Calculated properties

Sr2Bi3 (Pnna), neutral Bi vacancy (10-fold site), 40-atom cell, Bi-rich; DFT (PBEsol) (remark: doubtful); formation energy 1.17 eV